Computed values

According to GGA-PBEsol, CoNi$_{4}$Si$_{10}$ in C2/m, monoclinic ((001)-plane biaxial strain: +1%) has a density of states within about 0.4 eV of the Fermi level of 0.224 states/eV per atom, an energy relative to the unstrained cell of 1.661 meV/atom and a mean in-plane stress, positive in tension of 2.295 GPa.
According to GGA-PBE, MgCu2 in Fd-3m (at 15 GPa) has a density of states within about 0.2 eV of the Fermi level of 0.408 states/eV per atom.